| Compound | Symmetry | System | Method | Theoretical gap between the highest occupied and lowest unoccupied levels [eV] |
|---|---|---|---|---|
| SnGeSi14 | P-42m, #111 | neutral Sn_i, cell size N_atoms = 32 | PW91 | 0.000 |
| In3Ga3PAs5 | Pmm2, #25 | Sn_In (next to 2 As and 2 P), 1 out of 6 | DFT-PBEsol | 0.000 |
| Co4SiGe3 | R3, #146 | Bi_Si, 1 out of 4 | DFT-PBE | 0.000 |
| SnPtS4 | P2/m | As substituting for S (next to 1 Pt and 2 Sn), under -2.25% of biaxial strain in the (001) plane ({10-10} on the underlying hexagonal axes), 25% As | DFT (LDA) | 0.000 |